Nb4Ta3 (#139) | HSE12s | DOS near EF (about ±0.2 eV): 1.250 states/eV per atom
CuSc2Y, (110) thin film, ~8 Å thick, indexed on the ordered crystal's axes | HSE06 | DOS near EF (about ±0.2 eV): 0.807 states/eV per atom
Pt2CoZr(100) surface (#139), film 3.9 angstroms in thickness | PBEsol | DOS near EF (about ±0.2 eV): 0.943 states/eV per atom | largest on-site spin moment: 1.274 Bohr magnetons
Fe7Mn(100) surface (#65), film 4.2 angstroms in thickness | PBEsol (remark: doubtful) | DOS near EF (about ±0.2 eV): 1.168 states/eV per atom | spin polarization near the Fermi level: -45.53 % | largest on-site spin moment: 3.618 Bohr magnetons
Ga5Ge(010) surface (#65), film 17.9 angstroms in thickness | HSE06 | DOS near EF (about ±0.2 eV): 0.335 states/eV per atom
TmSb (Fm-3m) | WC | DOS near EF (about ±0.2 eV): 8.579 states/eV per atom | mean Fermi velocity ⟨vF⟩: 0.458 10⁵ m/s | spin polarization near the Fermi level: -92.71 % | largest on-site spin moment: 1.430 Bohr magnetons
Hf2ScN3 (#164) | rev-vdW-DF2 | DOS near EF (about ±0.2 eV): 0.252 states/eV per atom
InSe, (001) film, about 9 Å thick, with Al for the outermost In | PBEsol | DOS near EF (about ±0.2 eV): 0.504 states/eV per atom
MnCr2 (#164) | r2SCAN | DOS near EF (about ±0.2 eV): 1.213 states/eV per atom | mean Fermi velocity ⟨vF⟩: 3.437 10⁵ m/s
MoTi2Sb(110) surface (#123), film 9.6 angstroms in thickness | PBEsol | DOS near EF (about ±0.2 eV): 0.894 states/eV per atom
PtCuSb(001) surface (#64), film 9.7 angstroms in thickness | LDA | DOS near EF (about ±0.2 eV): 0.492 states/eV per atom
WZrPdSe6 (#8), isolated sheet, 1L | HSEsol | DOS near EF (about ±0.2 eV): 0.206 states/eV per atom